Simulation summary

- Ba2La4As3N2 (space group I4/mmm): DFT-PBEsol bulk modulus 58 GPa
- Po3Se (space group Im-3m): PET-MAD-S 1.6 (machine-learned potential) bulk modulus 52 GPa
- Sn4Hg2Se2STe3 (space group Pm): PET-MAD-S 1.6 (machine-learned potential) bulk modulus 38 GPa
- CaAg2GeSi (space group I4mm): DFT-PBEsol bulk modulus 84 GPa
- intermetallic MnFe2Co2 (space group P-1): MEAM (force field) bulk modulus 191 GPa
- Sr6AlGaO2 (strontium aluminum gallium oxide) (space group Fm-3m): BLYP bulk modulus 37 GPa
- Cd3ZnS3Te (space group P3m1): Stillinger-Weber (force field) bulk modulus 70 GPa
- GaMoO4F (space group P4/nmm): SevenNet-l3i5+D3(BJ) (machine-learned potential) bulk modulus 94 GPa
- In5Ge (indium germanide) (space group Cmmm): MACE-MPA-0 (machine-learned potential) bulk modulus 35 GPa
- MgSc3Ni2 (space group P4/mmm): SevenNet-l3i5 (machine-learned potential) bulk modulus 68 GPa
- Cs3Au2Br (cesium gold bromide) (space group P4/mmm): DFT-PBEsol bulk modulus 15 GPa
- B4P2AsSb (space group Cm): DFT-PBEsol bulk modulus 143 GPa
- intermetallic SrYGa4 (space group I-4m2): MACE-MPA-0 (machine-learned potential) bulk modulus 57 GPa
- Sr2RhAgN (strontium rhodium silver nitride) (space group P4/mmm): DFT-r2SCAN bulk modulus 69 GPa
- Mn3Co5 (space group Pmm2): MEAM (force field) bulk modulus 175 GPa
- intermetallic Sc3Hf (space group Pmmn): DFT-PBEsol bulk modulus 70 GPa